hybrid DFT (HSE06) run on O8Si3Ti (space group I-42d), I212121-ordered (remark: doubtful: it includes the strain energy of another functional's geometry) finished: energy per atom referenced to the P-4m2 atomic arrangement = -13.58 meV atom⁻¹
rev-vdW-DF2 run on C3GeSi4 (space group P3m1) finished: volume per atom = 13.3 A^3/atom
DFT (r2SCAN) run on C6GeSi5 (space group P3m1), at the lattice parameters of SnSi5C6 finished: hole effective mass (harmonic mean over directions) = 0.561 m_e
DFT (PBEsol) run on AgAu2Sn (space group Pmm2), uniaxially strained by +3.6% along [010] finished: volume per atom = 18.4 A^3/atom
PET-OMAD-S (machine-learned potential) run on AsCsI2Sr2 (space group P-6m2) (remark: without LO-TO splitting) finished: highest phonon wavenumber at q = 0 (without LO–TO splitting) = 176 cm-1
GFN1-xTB (tight binding) run on ordered W0.5Mo0.5S2, two-dimensional structure, biaxial strain ε_∥ = +1.5% finished: lowest zone-centre optic mode frequency (negative when imaginary) = 112.2 cm-1
DFT (LDA) run on CdCuMg2 (space group Fm-3m) finished: bulk modulus B = 71 GPa
DFT (PBE) run on AlInO3 (space group Cm), biaxially strained by +1% in the (010) plane finished: longest O bond length in the first coordination shell = 2.147 Å, strain along the (010) plane normal = -0.461 %
DFT (PBE) run on Bi2RuFeO6 (space group P4/mmm) (remark: doubtful: it includes the strain energy of another functional's geometry) finished: ΔE_f = -0.95 eV per atom
DFT (LDA) run on hcp Re (space group P6_3/mmc), P = 10 GPa finished: density of states within about 0.2 eV of the Fermi energy = 0.814 states/eV per atom, mean magnitude of the group velocity on the Fermi surface = 5.906 10⁵ m/s
DFT (PBE) run on Ag2Bi (space group P6/mmm) finished: a = 4.940 Å, cell parameter along the c axis = 3.230 Å, D_calc = 10.33 g/cm3, average nearest-neighbor distance = 2.978 Å
vdW-DF-cx run on As2Mg3P2Sb2 (space group Cmm2), +1% strain along [010], no Poisson relaxation finished: density of states within about 0.2 eV of the Fermi energy = 0.229 states/eV per atom
r²SCAN+rVV10 run on Ge3PbSe4 (space group Pm), biaxially strained by -1.5% in the (001) plane finished: electron band mass = 0.24 m_e
DFT (LDA) run on As2Ge2Te5 (space group P-3m1), biaxially strained by +2.4% in the (0001) plane (remark: without LO-TO splitting) finished: highest phonon wavenumber at q = 0 (without LO–TO splitting) = 184 cm-1
DFT (r2SCAN) run on CoNi2Ru2Si10 (space group R3m) finished: a = 3.817 Å, cell parameter along the c axis = 48.43 Å, D_calc = 5.375 g/cm3, average nearest-neighbor distance = 2.324 Å, shortest bond length from Co to its first coordination sphere = 2.255 Å, longest Co bond length in the first coordination shell = 2.345 Å
DFT (PBEsol) run on Cl2OSr2 (space group Cmmm) (remark: doubtful) finished: hole effective mass (harmonic mean over directions) = 1.921 m_e